## 2H-tungsten(IV) sulfide (P6_3/mmc)
r2SCAN+rVV10 results
frequency of the softest optical mode at the Brillouin-zone center: 25 1/cm
max. Gamma-point phonon frequency (incl. LO/TO splitting): 442 1/cm

## AgAl2PSeS (Cmc2_1)
HSE06 results
calculated energy gap: 2.30 eV

## Pd8Te (I4/mmm)
r²SCAN results
rigidity modulus: 30 GPa
elastic modulus (E): 84 GPa

## Ba3TiCo11As36 (P-3)
r²SCAN results
average volume per atom: 17.6 Å^3/atom

## CuCdGaS3 (Cm)
HSE06 results
calculated energy gap: 1.42 eV

## CuBS2 (Pca2_1), hydrogen at an interstitial site
r2SCAN+rVV10, against HSE06's band edges results
deepest defect level measured from the nearest band edge: 1.04 eV
donor energy level below the bottom of the conduction band: 2.05 eV
acceptor ionisation energy (EA − EV): 1.04 eV

## Mo5Re (P2_1/m)
r²SCAN results
magnetic moment per atom: 0.00 Bohr magnetons per atom

## TiTaN2 (P-6m2), (10-12) surface
r²SCAN results
surface energy σ: 2.75 J m-2

## (10-10) NiIn3 surface (P-3m1), no spin
RPBE results
surface energy σ: 0.48 J m-2

## KGa9Sn2O16 (R-3m), (0001) surface
r²SCAN results
surface energy σ: 0.19 J m-2

## Li2MgHf2N4 (Pm)
r²SCAN results
E_form: -1.44 eV atom⁻¹

## LiSc2C (P3m1)
r²SCAN results
crystallographic density Dx: 2.32 g/cm3
energy relative to competing phases: 114 meV/atom
cohesive energy of the solid: 4.63 eV atom⁻¹
density of states at the Fermi level: 0.29 per eV per atom